Calculations on LaCoNiAs2 (space group I-4m2) with r²SCAN yield a formation enthalpy of -0.83 eV per atom.
Calculations on In2TeS4 (space group I4/m) with r²SCAN yield a formation enthalpy of -0.50 eV per atom.
With r²SCAN, we obtain for Pb2SnO4 (space group P42/mbc) a formation enthalpy of -1.54 eV per atom.
Calculations on NdGeSi (space group Imma) with r²SCAN yield a formation enthalpy of -0.65 eV per atom.
Calculations on La2Ga2Pb3 (space group C2/m) with r²SCAN yield a formation enthalpy of -0.51 eV per atom.
With r²SCAN, we obtain for Rb4PaO5 (space group I4) a formation enthalpy of -2.24 eV per atom.
With r²SCAN, we obtain for CaAs2O6 (space group P42/mnm) a formation enthalpy of -1.55 eV per atom.
With r²SCAN, we obtain for NiV3S6 (space group P-1) a formation enthalpy of -1.01 eV per atom.
With r²SCAN, we obtain for Cu2Ga2TeSe3 (space group C2) a formation enthalpy of -0.50 eV per atom.
Calculations on W2AlSi3 (space group P4mm) with GGA-PBEsol yield a formation enthalpy of -0.37 eV per atom.
With r²SCAN, we obtain for Na2ZnGeO4 (space group Pmn21) a formation enthalpy of -1.86 eV per atom.
Calculations on Ba7Mo4O19 (space group C2/m) with r2SCANh yield a formation enthalpy of -2.79 eV per atom.
With r²SCAN, we obtain for Lu6WO12 (space group R-3) a formation enthalpy of -3.58 eV per atom.
With r2SCAN+rVV10, we obtain for BiInTe2 (space group R-3m) a formation enthalpy of -0.29 eV per atom.
Calculations on Lu3PtAl3Ge2 (space group P-62m) with r2SCAN+rVV10 yield a formation enthalpy of -0.95 eV per atom.
Calculations on RbBiTe2 (space group R-3m) with r2SCAN+rVV10 yield a formation enthalpy of -0.73 eV per atom.